DFT results

Crystal  Symmetry  System  Method  Remark  Result
MgMnZn<sub>6</sub>  Amm2  -  PET-OMat-S (machine-learned potential)  doubtful: it relaxed to a cell whose proportions differ from the given one's by over 8%  shear modulus (Hill average) 19.82 GPa; Young's modulus (Hill average) 54.13 GPa; Poisson's ratio (Hill average) 0.365; longitudinal speed of sound in a polycrystal 3.812 km/s; transverse speed of sound in a polycrystal 1.755 km/s; elastic Debye temperature 237.6 K
Na4In4AsP3  P1  -  HSE06  -  shear modulus (Hill average) 16.52 GPa; Young's modulus (Hill average) 42.67 GPa; energy of mixing from NaInP and NaInAs in the C2/m structure 1.219 meV/atom; Poisson's ratio (Hill average) 0.291; longitudinal speed of sound in a polycrystal 3.807 km/s; transverse speed of sound in a polycrystal 2.066 km/s
Zr<sub>2</sub>NbIn  P4/mmm  (110)-oriented surface, 5.0 Å film  PBEsol  -  density of states within about 0.2 eV of the Fermi level 1.224 states/eV per atom
ZnCd<sub>4</sub>S<sub>3</sub>Se<sub>2</sub>  Immm  -  PBEsol  -  formation energy -0.49 eV/atom